Calculated properties

| Compound | Space group | System | Method | Remark | Result |
|---|---|---|---|---|---|
| a single Zn adatom on Ag(111) | - | - | DFT (PBEsol) | the same calculation in r2SCAN+rVV10 missed its lab check on metal adatoms | adsorption energy from the free atom (negative if bound) -1.110 eV |
| amorphous-phase MgAl2O4 | - | one He atom, at one cell's bottleneck, in a ring of 3 Al, 1 Mg and 4 O atoms, centred 1.79 Å from the nearest atom of the undisturbed glass, closest contact He to Al 1.87 Å, at the transition state | r²SCAN+rVV10 | a learned potential made the glass | Bader charge of He -0.07 e; largest displacement of an atom of the glass 0.20 Å; strain energy of the glass 0.21 eV |
| gaseous As(SH)2 | - | name: bis(sulfanyl)arsenic | G0W0@ωB97X-D3(BJ)//ωB97X-D3(BJ) | not checked against measurements | binding energy of occupied level 1 (counted from the highest, with levels of like energy grouped) 7.7 eV; binding energy of occupied level 2 (counted from the highest, with levels of like energy grouped) 9.7 eV; binding energy of occupied level 3 (counted from the highest, with levels of like energy grouped) 10.1 eV; binding energy of occupied level 4 (counted from the highest, with levels of like energy grouped) 10.4 eV; binding energy of occupied level 5 (counted from the highest, with levels of like energy grouped) 10.7 eV; binding energy of occupied level 6 (counted from the highest, with levels of like energy grouped) 10.8 eV |
| Ta at the Σ5 (310)[001] symmetric tilt grain boundary in bcc W | - | one solute atom per 0.79 nm² | DFT (PBEsol) | the same calculation in r2SCAN missed its lab check | segregation energy from a substitutional site in bulk W (negative if bound) (most stable site) -0.12 eV |
| α-quartz SiO2 | - | complex formed by Hf substituting for Si and Hf substituting for Si (Hf_Si–Hf_Si), charge +1, spin 1/2, about C1 symmetry, nucleus: Si with 4 O at 1.59 to 1.63 Å, 3.53 Å from the atom with the most spin | DD-PBE0 on HSE06 geometries | the isotropic part lacks core polarization | isotropic ²⁹Si hyperfine coupling a 2.20 MHz; axial ²⁹Si hyperfine coupling b (A∥ = a + 2b) -0.36 MHz |
| hydroxylated monoclinic (-111) HfO2 with surface densities of 2.3 × 10¹⁴ cm⁻² terminal OH, 2.3 × 10¹⁴ cm⁻² bridging OH and 2.3 × 10¹⁴ cm⁻² H2O | - | F atom (in C4F5; bonded to C; F-C 1.31 Å; one of 2 alike) of reacted hexafluorobutadiene (split into F (on Hf) and C4F5 (on O)), surface concentration Γ = 0.76 nm⁻² | HSE06 ΔSCF on r²SCAN+rVV10 geometries | not checked against measurements; other products may be lower | core-level F 1s binding-energy shift (relative to F bonded to C in gaseous C4F6, F-C 1.31 Å) -1.77 eV |
| zinc blende ZnO with Na on 8.33% of the cation sites and Y on 8.33% of the cation sites | - | stress-free, one quasi-random Zn40Na4Y4O48 cell | r²SCAN+rVV10 | not checked against measurements | lattice constant a 4.620 Å |
| a-InGaO (In:Ga = 2:1) | - | O atom (bonded to 1 In and 2 Ga; to 2 In and 2 Ga without the defect; 2.84 Å from the defect) at an O vacancy holding one H (charge +1; as H on metal; the missing O was bonded to 1 In and 2 Ga; nearest metals Ga at 1.8 Å, Ga at 2.0 Å, In at 2.6 Å, In at 3.3 Å and In at 3.3 Å) | HSE06 on r²SCAN geometries | such values missed their lab check; a learned potential made the glass | quadrupole coupling C_Q of ¹⁷O 4.24 MHz |
| TiO2(001) (anatase, hydroxylated, terminal OH at 4.7 nm⁻²) | - | Ga atom (bonded to 3 C, and to O of the surface) of intact adsorbed GaMe3, surface concentration Γ = 0.78 nm⁻² | r²SCAN ΔSCF on r²SCAN+rVV10 geometries | not checked against measurements; the real surface's full reconstruction is left out | core-level Ga 2p3/2 binding-energy shift (relative to Ga bonded to 3 C in gaseous GaMe3) -1.63 eV; initial-state part of the Ga 2p3/2 shift (relative to Ga bonded to 3 C in gaseous GaMe3) -0.41 eV; final-state (screening) part of the Ga 2p3/2 shift (relative to Ga bonded to 3 C in gaseous GaMe3) -1.22 eV |
| methylated silica glass (SiCOH) with equal numbers of methyl groups and Si atoms (simulation cell Si22C22O33H66) | - | reaction Si-CH3 + CH3OH → Si-OCH3 + CH4 of one molecule with one Si-CH3 bond, for one representative 1.84 Å Si–C bond, attacked Si coordinated by 3 O and 1 C, leaving C by 3 H and 1 Si, at 110°, 111° and 112° to the breaking bond | transition-state theory on r²SCAN+rVV10 | not checked against measurements; the glass is a bond-switching model; no tunnelling or back reaction | log10 of the prefactor in s⁻¹ (including the zero-point term, 900 °C) 12.8 |
| CoSi2 | Fm-3m | He trapped at a vacancy of Si, He next to 7 Si and 6 Co, including the vacancy's formation, He taken from He gas, removed Si referred to the pure element | PBEsol on rescaled r²SCAN geometries | not checked against measurements; a site further from the vacancy may bind it more | solution energy (without zero-point energy) 4.40 eV; solution energy (with zero-point energy from r2SCAN) 4.53 eV |
| dissociation of adsorbed SiH4 into adsorbed SiH3 and H on I-covered, Si-terminated tetragonal MoSi2(112) (6.5 I nm⁻²) | - | lateral cell area: 1.24 nm² | rev-vdW-DF2 | this method missed its lab check on clean surfaces' barriers; the surface itself rearranges; the layer rearranges into a lower form than its reference; the layer has a lower arrangement that the search missed | reverse activation barrier from the separately adsorbed products 0.91 eV |
| the reaction CH3OH* → CH3* + OH* on Rh(211) precovered with 9.4 CO per nm² | - | 1.07 nm² cell | optB88-vdW//rev-vdW-DF2 | the same calculation in rev-vdW-DF2 missed its lab check on clean surfaces' barriers | activation barrier from the adsorbed reactant 2.01 eV; energy of the transition state relative to the gas-phase reactant 1.27 eV; energy of the transition state less that on the clean surface, both relative to the gas 0.79 eV |
| amorphous In-Zn oxide (In:Zn = 1:1) | - | In atom (bonded to 6 O; 2.73 Å from the defect) at an O vacancy with one H 2.2 Å away (charge -1; as H on metal; the missing O was bonded to 2 In and 1 Zn; the metals nearest to the vacant site are In at 1.6 Å, In at 1.8 Å, Zn at 2.3 Å, In at 3.2 Å and In at 3.3 Å) | r2SCAN meta-GGA | not checked against measurements; a learned potential made the glass; the structure isn't a minimum in HSE06; it may ionize in a larger cell; metals trap two of the electrons, and in HSE06 such forms are almost never as stable as charge +1; without the cell's charged background, about 0.2 eV higher per unit of positive charge; with the core hole its sign may differ | initial-state In 1s binding-energy shift (relative to its element's mean in the defect-free film) -0.49 eV; initial-state In 1s binding-energy shift (relative to the same atom without the defect) 0.14 eV |
| gas-phase oxidative addition Ru(Me-amd)2(CO) + CH4 → RuH(Me-amd)2(CH3)(CO) | - | Me-amd: N,N'-dimethylacetamidinate | r²SCAN-D4 on a saddle from the learned potential OrbMol-v2 | not checked against measurements; DFT didn't confirm this saddle | transition-state electronic energy relative to the separated reactants (singlet path, step 1 of 2) 22.7 kJ/mol |
| bare, unpassivated (111) Cu2O | - | O atom (bonded to H and C; donating 2 H bonds to O) of intact adsorbed acetylacetone (enol), surface concentration Γ = 0.81 nm⁻² | r²SCAN ΔSCF on r²SCAN+rVV10 geometries | its lab check passed, but had no case like this; another termination may be more stable; the surface is metastable, as it has a lower form; includes a rearrangement of the slab | initial-state part of the O 1s shift (relative to the substrate's own line) 1.03 eV |
| a-Ta2O5 (4.7 OH/nm²) | - | C atom (in C6H16HfN2; bonded to 2 H, N and C; one of 2 alike) of the adsorbed product of the step O-H* + O-Hf(NEtMe)3* → (O)2Hf(NEtMe)2* + HNEtMe (earlier: Hf(NEtMe)4 binds at O-H and loses NEtMe as HNEtMe), surface concentration Γ = 0.79 nm⁻² | r²SCAN ΔSCF on r²SCAN+rVV10 geometries | not checked against measurements; one small patch, and a learned potential made the glass; the surface is metastable, as it has a lower form; the product may have lower forms | core-level C 1s binding-energy shift (relative to C bonded to 2 H, N and C in gaseous Hf(NEtMe)4) -0.45 eV; initial-state part of the C 1s shift (relative to C bonded to 2 H, N and C in gaseous Hf(NEtMe)4) 0.22 eV; final-state (screening) part of the C 1s shift (relative to C bonded to 2 H, N and C in gaseous Hf(NEtMe)4) -0.67 eV |
| amorphous-phase In2O3 | - | reaction In-O + H2 → In-H + H-O of one molecule with one In-O bond, at one 2.05 Å In–O bond chosen for a low-energy product, with the attacked In bonded to 5 O and the leaving O bonded to 3 In at 100° and 141° to the bond, in the product | r²SCAN+rVV10 | a learned potential made the glass; other bonds change too; reducing the cations instead may be far more favourable; the attacked bond doesn't fully break | distance from the attacked In to the leaving O 2.30 Å; distance from the attacked In to the molecule's attacking H 1.74 Å; distance from the molecule's attacking H to the transferred H 3.31 Å; distance from the leaving O to the transferred H 1.06 Å |
| Al- and Cl-doped o-ZrO2 (Pca2₁), Al on 3.12% of cation sites and Cl on 1.56% of anion sites | - | zero stress, single Zr31AlO63Cl SQS cell, homogeneous polarization switching with polar and spacer layers interchanged | DFT (PBEsol) | not checked against measurements | switching barrier 37.2 meV per formula unit; energy of the reversed state relative to the start, with the dopants left in place 21.9 meV per formula unit; spontaneous polarization (half the charge switched along c) 47.7 μC/cm² |
| wet-etch step in which aqueous F⁻ breaks the Si-Ge bond of the SiGe cluster model SiH2(GeH3)-GeH3 | - | 1 extra explicit H2O, 1 M etchant, associative mechanism | DLPNO-CCSD(T)/CBS//B3LYP-D4 plus ωB97M-V/SMD solvation | this method missed its lab check; no saddle was found, so a constrained structure stands in for it; with so few waters the separated reactants lie too high, so the etchant seems too reactive | Gibbs energy of the second transition state relative to the separated reactants (Si-Ge breaks, 25 °C) 24.8 kJ/mol; Gibbs energy of the third transition state relative to the separated reactants (Si-O forms, 25 °C) 31.3 kJ/mol |
| B-O bond cleavage in B(OH)F-OSi(OH)3 (a borosilicate glass cluster model) by H3PO4 with H3O⁺ in aqueous solution | - | 3 additional explicit water molecules, 1 M preassociated etchant, alternative associative pathway, not the lowest path found | ωB97M-V/C-PCM//B3LYP-D4 | this method missed its lab check | Gibbs energy barrier at 25 °C (largest rise from the reactants or any minimum reached first) 64.4 kJ/mol |
| hexagonal BN | - | B vacancy (V_B), at the measured lattice, charge 0, spin 1/2, about C2v symmetry, nucleus: N with 2 B at 1.41 Å, 2.76 Å from the atom with the most spin | HSE06 hybrid DFT | may be spin-contaminated | isotropic ¹⁴N hyperfine coupling a -61.9 MHz; axial ¹⁴N hyperfine coupling b (A∥ = a + 2b) -36.0 MHz; quadrupole coupling eQVzz/h of ¹⁴N 5.47 MHz; field-gradient asymmetry η 0.29; net spin on the atom (in its Voronoi cell) -0.750 electrons; net s spin on the atom (in its PAW sphere) -0.032 electrons |
| aqueous conversion of [CdBr(H2O)5]⁺ (distorted octahedral, singlet) to [CdBr(H2O)4]⁺ (trigonal bipyramidal, singlet) | - | any H2O consumed or released counted as liquid water | r²SCAN-D4/SMD//B3LYP-D4 with no outer waters | not checked against measurements | standard Gibbs energy change at 25 °C 7.4 kJ/mol |
| dissociation of adsorbed CH3C into CH2C* and H* on Al-terminated ZrAl3(110) (D0₂₃ structure) | - | - | harmonic transition-state theory on optB88-vdW//rev-vdW-DF2 | the same calculation in rev-vdW-DF2 missed its lab check on barriers | log10 of the forward rate constant in s⁻¹ (200 °C) 7.1; log10 of the forward rate constant in s⁻¹ (300 °C) 8.0; log10 of the forward rate constant in s⁻¹ (400 °C) 8.6; log10 of the backward rate constant in s⁻¹ (300 °C, per site at unit coverages) 7.7 |